Simulation summary

formula; space group; system; functional; remark; substitutional energy [eV]
HgZn3S4; Pm; As substituting for S (site 3 of 4), under +2% of biaxial strain in the (010) plane ({11-20} on the underlying hexagonal axes), 1 in 16; PET-OMat-S (machine-learned potential); -; 2.0
AlB2-type HfB2; P6/mmm; Al substituting for B, under +1.6% of biaxial strain in the (0001) plane, 1 in 16; LAK; doubtful: it includes the strain energy of another functional's geometry; 3.8
Sn2Ge3Si3; P1; Al substituting for Si (site 4 of 6), 1 in 12; PET-OMat-S (machine-learned potential); -; -0.2
Ge6STe5; P1; Ga substitutional on Ge (Ga(Ge)) (site 1 of 6), substituted fraction x = 1/12; DFT-PBEsol; -; -0.1
Fe3Sn; Fm-3m; In substitutional on Sn (In(Sn)), substituted fraction x = 1/8; DFT-PBEsol; -; 0.6
NTi; I4/mmm; B substitutional on N (B(N)), 1-in-16 doping, with -1% equibiaxial strain parallel to (001); SevenNet-l3i5 (machine-learned potential); -; 3.2
AlGaN2; Pmc2_1; Si substitutional on Ga (Si(Ga)), substituted fraction x = 1/8; MACE-MPA-0 (machine-learned potential); -; -1.2
CdPb4SnTe6; P-3m1; Ag substitutional on Pb (Ag(Pb)) (site 2 of 2), substituted fraction x = 1/12; DFT (r2SCAN); doubtful: it includes the strain energy of another functional's geometry; 1.3
GeSi7; Pm; B substituting for Si (site 1 of 7), 1 in 28; DFT-PBEsol; -; 0.6
Al4CuNi3; P4/mmm; Li substitutional on Ni (Li(Ni)) (site 2 of 3), substituted fraction x = 1/12; SevenNet-l3i5 (machine-learned potential); -; 0.8
Li3N; P6/mmm; Se substituting for N, under +1% of biaxial strain in the (0001) plane, 1 in 8; r2SCAN+D4; doubtful: it includes the strain energy of another functional's geometry; -0.2
C5Hf8; R-3m; Ti substitutional on Hf (Ti(Hf)) (3-fold site), substituted fraction x = 1/16; DFT (r2SCAN); -; 0.1